{"compound": "AgCu4(AsO4)3", "space_group": "C2/c", "method": "r²SCAN", "Ag phonon band center [cm-1]": 76, "Cu phonon band center [cm-1]": 200, "As phonon band center [cm-1]": 318, "O phonon band center [cm-1]": 457}
{"compound": "Ga2V2O7", "space_group": "C2/c", "method": "r2SCAN+U", "Ga phonon band center [cm-1]": 231, "V phonon band center [cm-1]": 346, "O phonon band center [cm-1]": 443}
{"compound": "Cu2ZnSnSe2S2", "space_group": "Fmm2", "method": "r²SCAN", "Cu phonon band center [cm-1]": 116, "Zn phonon band center [cm-1]": 140, "Sn phonon band center [cm-1]": 139, "Se phonon band center [cm-1]": 158, "S phonon band center [cm-1]": 262}
{"compound": "Ca2PtRhO6", "space_group": "C2/m", "method": "r²SCAN", "average phonon frequency [cm-1]": 363, "equivalent Debye temperature for the first phonon frequency moment [K]": 697, "widest phononic band gap [cm-1]": 7, "E_ZPE [meV/atom]": 67.6, "specific heat at constant volume at 298 K [J g⁻¹ K⁻¹]": 0.401}
{"compound": "FeCo3Ga2", "space_group": "P4/mmm", "method": "r²SCAN", "Fe phonon band center [cm-1]": 234, "Co phonon band center [cm-1]": 208, "Ga phonon band center [cm-1]": 188}
{"compound": "Ba3Fe2TiO9", "space_group": "P6_3mc", "method": "r2SCAN+U", "Ba phonon band center [cm-1]": 111, "Fe phonon band center [cm-1]": 271, "Ti phonon band center [cm-1]": 324, "O phonon band center [cm-1]": 376}
{"compound": "NbO(PO4)", "space_group": "P4/n", "method": "r²SCAN", "Nb phonon band center [cm-1]": 269, "P phonon band center [cm-1]": 651, "O phonon band center [cm-1]": 504}
{"compound": "RbCdBr3", "space_group": "Pnma", "method": "r2SCAN+rVV10", "Rb phonon band center [cm-1]": 73, "Cd phonon band center [cm-1]": 93, "Br phonon band center [cm-1]": 98}
{"compound": "GeRuTe", "space_group": "P21/c", "method": "r²SCAN", "Ge phonon band center [cm-1]": 179, "Ru phonon band center [cm-1]": 193, "Te phonon band center [cm-1]": 154}
{"compound": "SbO(AsO4)", "space_group": "P2_12_12_1", "method": "r²SCAN", "Sb phonon band center [cm-1]": 242, "As phonon band center [cm-1]": 333, "O phonon band center [cm-1]": 482}
{"compound": "La6Al2GeS14", "space_group": "P3", "method": "r²SCAN", "La phonon band center [cm-1]": 107, "Al phonon band center [cm-1]": 290, "Ge phonon band center [cm-1]": 214, "S phonon band center [cm-1]": 230}
{"compound": "tellurium(IV) oxide", "space_group": "C2/c", "method": "r2SCAN+rVV10", "Te phonon band center [cm-1]": 177, "O phonon band center [cm-1]": 436}
{"compound": "bismuth(III) arsenate", "space_group": "I4_1/a", "method": "r²SCAN", "Bi phonon band center [cm-1]": 91, "As phonon band center [cm-1]": 321, "O phonon band center [cm-1]": 435}
{"compound": "FeRh2Se4", "space_group": "C2/m", "method": "r²SCAN", "Fe phonon band center [cm-1]": 129, "Rh phonon band center [cm-1]": 171, "Se phonon band center [cm-1]": 164}
{"compound": "Rb2MnSe2", "space_group": "Ibam", "method": "r2SCAN+rVV10", "Rb phonon band center [cm-1]": 74, "Mn phonon band center [cm-1]": 167, "Se phonon band center [cm-1]": 117}
{"compound": "bismuth(III) telluride", "space_group": "R3m", "method": "r2SCAN+rVV10", "Bi phonon band center [cm-1]": 69, "Te phonon band center [cm-1]": 90}